Crystal & Case & Method & Remark & Relative energy with respect to the preferred configuration with site symmetry 2 [eV] & Average P nearest-neighbor distance [angstrom] & Distance of P from the ideal lattice position [angstrom] \\
\hline
Ia-3 phase of In$_2$O$_3$ in which phosphorus substitutes for 6.25% of the indium atoms (1.9×10²¹ dopants per cm³) & periodic array of neutral dopants, site beside 6 O, at the undoped r2SCAN lattice, a competing form, moved to the site beside 6 O, site symmetry -3 & r²SCAN & not checked against measurements & 1.05 & 1.776 & 0.00 \\